Simulation summary

According to r2SCAN+rVV10, (benzene)(1,3-cyclohexadiene)ruthenium adsorbed on amorphous SiO2 surface with an OH density of 4.1 nm⁻² (in-plane cell area 1.45 nm²) (remark: one patch of a glass that a learned potential made; the slab has a lower form) has a dipole moment change per cell upon adsorption (positive end outward = positive) of 0.21 e Å, a ΔE_ZPE of adsorption of 0.05 eV and a harmonic entropy change of adsorption, ΔS_ads(250 °C, 1 bar) of -191 J/(mol K).